Crystal; Space group; Method; Average Bader volume of K [Å³]; Average Bader volume of Cr [Å³]; Average Bader volume of P [Å³]; Average Bader volume of S [Å³]
KCrP₂S₇; C2; DFT (r2SCAN); 23.3; 9.9; 10.3; 29.7